First-principles data

A neutral Ti vacancy (V_Ti) in titanium monohydride (TiH) [Fm-3m] (54-atom cell) was studied in r2SCAN, where its electronic density of states near the Fermi level (within about 0.4 eV) equals 0.757 states/eV per atom.
Within LDA, Pb replacing Cu (Pb_Cu) in CaCuP [P6_3/mmc] (1 in 8) (remark: doubtful) is found to have an electronic density of states near the Fermi level (within about 0.4 eV) of 0.200 states/eV per atom.